Computed values

r2SCAN+rVV10 run on CuInS2(103)/CuAlS2(103) interface (remark: not checked against measurements) finished: VBO (CuInS2 relative to CuAlS2) = 0.23 eV, CBO (CuInS2 relative to CuAlS2) = -1.67 eV
r2SCAN+rVV10 with HSE06 band edges run on Pbca HfO2(010) on R-3c InBO3(10-11) finished: VBO (HfO2 relative to InBO3) = 0.12 eV, CBO (HfO2 relative to InBO3) = 1.37 eV
r2SCAN+rVV10 with dielectric-dependent hybrid r2SCAN band edges run on I-42d CdSiAs2(101) on I-42d AgInS2(101), fit 2 (remark: this method missed its lab check) finished: VBO (CdSiAs2 relative to AgInS2) = 0.47 eV, CBO (CdSiAs2 relative to AgInS2) = 0.25 eV
r2SCAN+rVV10 with HSE06 band edges run on SrTiO3(100)/cubic BN(100) interface finished: VBO (SrTiO3 relative to BN) = -1.42 eV, CBO (SrTiO3 relative to BN) = -3.87 eV